Simulation summary

CGeSi$_2$ (space group Pmc2$_1$), under biaxial strain of -1% in the (100) plane; DFT-HSE06; calculated band gap 0.0 eV
Y2Mn3CoSn4 (space group P-4m2); PBEsol+DMFT; calculated band gap 0.0 eV
B$_2$S$_4$Sr (space group R$\bar{3}$), under biaxial strain of +3% in the (0001) plane; DSH; calculated band gap 4.9 eV
CFe$_2$LaSi$_2$Y (space group Cm), uniaxial strain ∥ [010]: +2.4%, transverse dimensions constant; HSE03; calculated band gap 0.0 eV
AuPd$_6$Pt (space group P4/mmm); DFT-HSE06; calculated band gap 0.0 eV
RhSn2 (space group Pnma); vdW-DF2; calculated band gap 0.0 eV [observed: RhSn2 (C16, I4/mcm): band gap 0 eV (a metal, no gap)]
GeIr$_4$Sc$_2$Sn (space group P4/nmm); DFT (LDA); calculated band gap 0.0 eV
MgZrZn (space group P4/nmm), +1.5% shear strain between [100] and [001]; DFT-HSE06; calculated band gap 0.0 eV